* gaseous iPr, name: isopropyl radical: B2GP-PLYP-D3(BJ)//ωB97X-D3(BJ) (remark: not checked against measurements) vertical ionisation energy (VIE) 7.67 eV
* gaseous CuCp(OH), name: (cyclopentadienyl)(hydroxo)copper: PBE0-D3(BJ)//ωB97X-D3(BJ) (remark: not checked against measurements) vertical ionisation energy (VIE) 8.28 eV, IE_ad 8.08 eV
* gaseous CoMe(CO)4, name: tetracarbonyl(methyl)cobalt: r2SCAN-D4//ωB97X-D3(BJ) (remark: not checked against measurements; the double hybrid and the other functionals disagree) vertical ionisation energy (VIE) 8.73 eV, IE_ad 8.17 eV, adiabatic electron affinity EA_ad (anion undergoes rearrangement) 1.40 eV
* gaseous ReO3Me, name: methyltrioxorhenium: ωB97M-V//ωB97X-D3(BJ) vertical ionisation energy (VIE) 11.94 eV